Computed values

## SiO2 on pseudomorphic Si0.75Ge0.25(001) with the in-plane lattice constant of Si, Si dangling bond (backed by two Si and one Ge, a model of the Pb1 centre) near the interface, 1.0 Å into the Si0.75Ge0.25 from interface 1, total charge +1, reaction: Si-F → bare Si + F in a nearby bond
HISS results
remark: one path at one site in one model; the bonds that change differ from those named; not checked against measurements
TS energy w.r.t. neutral passivated site + h⁺ at E_VBM(Si0.75Ge0.25): 2.33 eV